First-principles data

tetragonal MoNi in P4/mmm was studied in PET-OMat-S (machine-learned potential), where its bulk modulus B equals 229 GPa. Within PBEsol, monoclinic Cs₂InCuO₂ in C2/m (with the lattice vectors of Cs₂AgCuO₂) is found to have a bulk modulus B of 19 GPa. tetragonal AuPS₄ in I4̄ was studied in PET-OMAD-S (machine-learned potential) (remark: doubtful: it relaxed to a cell whose proportions differ from the given one's by over 8%), where its bulk modulus B equals 25 GPa. Within PET-OMat-S (machine-learned potential), tetragonal In₄SbAs₂P in P4̄2m is found to have a bulk modulus B of 46 GPa.